GFN1-xTB (tight binding) gives Ga4SbAs3 (P-43m) an atomic volume of 25.3 Å³ per atom.